Computed values

crystal & symmetry & theory & result \\
\hline
tetragonal Hf1 In1 Ti1 Zn1 & P4mm, no. 99 & DFT-r2SCAN & minimum titanium–zinc bond distance d$_{min}$ 2.78 Å; minimum hafnium–zinc bond distance d$_{min}$ 2.86 Å; NN In–In separation 2.99 Å \\
tetragonal Fe4 Si2 Ti1 & P4$_2$/mnm, no. 136 & DFT-r2SCAN & mean Bader atomic volume of titanium 10.8 Å³; mean Bader atomic volume of iron 11.7 Å³; mean Bader atomic volume of silicon 15.6 Å³ \\
full-Heusler Co$_2$FeSi & - & DFT-r2SCAN & ε″ (interband, 3 eV) 11; ε″ (interband, 5 eV) 6.2 \\
rhombohedral Ac2 H4 Te1 & R$\bar{3}$m, no. 166 & DFT-r2SCAN & mean Bader charge on actinium atoms 1.99 e; mean Bader charge on hydrogen atoms -0.68 e; mean Bader charge on tellurium atoms -1.24 e \\
trigonal Ce$_2$CmO$_6$ & P$\bar{3}$m1, no. 164 & DFT-r2SCAN & mean Bader atomic volume of cerium 14.9 Å³; average Bader volume of Cm 15.0 Å³; mean Bader atomic volume of oxygen 12.5 Å³ \\
monoclinic Br1 Cd1 I2 K1 & P2$_1$/m, no. 11 & r2SCAN+rVV10 & mean Bader atomic volume of potassium 22.2 Å³; mean Bader atomic volume of cadmium 18.7 Å³; mean Bader atomic volume of iodine 48.0 Å³; mean Bader atomic volume of bromine 41.8 Å³ \\
TaNi4Ir & F-43m & DFT-r2SCAN & magnetic moment 0.27 Bohr magnetons per atom \\
orthorhombic Ag1 Sc2 Se1 & Cmcm, no. 63 & DFT-r2SCAN & CIELAB lightness 68; color coordinate a* 6; CIELAB b* 3; chroma (C*$_{ab}$) 7 \\